Computed values

crystal  system  method  remark  result
hexagonal La$_2$O$_3$(0001) surface, bare to begin with, after 5.8 O per nm² were each replaced by 2 Cl  1.20 nm² slab cell  r2SCAN+rVV10  a rebuilt layer, which a real surface needn't reach  initial-state mean Bader charge of the surface lanthanum atoms that go on to bond 2 added Cl 2.08 e; average Bader charge on surface La atoms with 2 added Cl, after surface modification 2.07 e; average initial length of the La–O back bonds left unbroken by the modification, for surface La atoms that bond to 2 added Cl 2.424 Å; mean La–O back-bond length after modification, intact back bonds of surface La bonded to 2 added Cl 2.346 Å
I-adsorbed Si(100) (θ = 3.4 I/nm², clean starting surface: p(2×2), buckled dimers)  1.18 nm² slab cell  r2SCAN+rVV10  -  initial-state mean Bader charge of the surface silicon atoms that go on to bond 1 added I -0.01 e; average Bader charge on surface Si atoms with 1 added I, after surface modification 0.45 e; avg. Si-Si back bond length, surface before modification, intact bonds, surface Si with 1 added I 2.352 Å; avg. Si-Si back bond length, modified surface, intact bonds, surface Si with 1 added I 2.380 Å
ZrN(100), bare before modification, with each of 2.4 N per nm² replaced by 3 Cl  0.84 nm² slab cell  r2SCAN+rVV10  -  initial-state mean Bader charge of the surface zirconium atoms that go on to bond 2 added Cl 1.99 e; average Bader charge on surface Zr atoms with 2 added Cl, after surface modification 1.86 e; average initial length of the Zr–N back bonds left unbroken by the modification, for surface Zr atoms that bond to 2 added Cl 2.258 Å; mean Zr–N back-bond length after modification, intact back bonds of surface Zr bonded to 2 added Cl 2.270 Å
Si$_{0.5}$Ge$_{0.5}$(100)-(2×1), each dimer atom carrying one H, after 3.3 HCl per nm² have adsorbed  1.23 nm² slab cell  r2SCAN+rVV10  a rebuilt layer, which a real surface needn't reach; one random arrangement of the alloy  initial-state mean Bader charge of the surface silicon atoms that go on to bond 1 added H 0.46 e; average Bader charge on surface Si atoms with 1 added H, after surface modification 1.15 e; mean interatomic distance prior to modification along the retained back-bonds to Ge and Si neighbours, for surface Si later bound to 1 newly introduced H 2.383 Å; average length of intact back bonds to Ge and Si after modification, for surface Si bonded to 1 added H 2.361 Å